{"compound": "MgPb2Zn3Se6", "space_group": "P31m", "method": "DFT (LDA)", "energy of formation [eV per atom]": -0.5}
{"compound": "ordered Hf0.25Zr0.75O2", "space_group": "P-4m2", "system": "+1.5% isotropic strain within the (001) plane", "method": "PW91", "mean electron mass [electron masses]": 0.85}
{"compound": "gray tin (tin)", "method": "DFT-r2SCAN", "remark": "doubtful", "density of states within about 0.2 eV of the Fermi level [states/eV per atom]": 0.029}
{"compound": "Nb3Ru2Al7", "space_group": "Fmmm", "system": "-1.5% isotropic strain within the (100) plane", "method": "DFT-r2SCAN", "longest distance from Al to its first shell of neighbours [Å]": 2.821, "strain normal to the (100) plane [%]": 1.060}
{"compound": "Li2CrSe2", "space_group": "P-4m2", "method": "DFT-PBEsol", "lowest optical phonon at the zone centre (negative if imaginary) [cm⁻¹]": 98.06}
{"compound": "SrPbO2", "space_group": "R-3m", "system": "at 4 GPa", "method": "DFT-PBEsol", "shear modulus (Hill average) [GPa]": 56.79, "Young's modulus (Hill average) [GPa]": 146.8, "elastic constant C11 [GPa]": 189.4, "elastic constant C12 [GPa]": 72.36, "elastic constant C13 [GPa]": 89.64}
{"compound": "ordered AlP0.5Sb0.5", "space_group": "P3m1", "system": "cell parameters taken from Al2PAs", "method": "PBE+D3(BJ)", "density of states within about 0.4 eV of the Fermi level [states/eV per atom]": 0.068}
{"compound": "Ti3FeSi4", "space_group": "R3", "system": "cell parameters taken from Mn3FeSi4", "method": "DFT-PBE", "computed band gap [eV]": 0.0}